A15 V₃Au, (001) plane strained biaxially by -1.2% | MACE-MPA-0 (machine-learned potential) | softest optical mode frequency at q = 0 (negative if unstable) 69.30 1/cm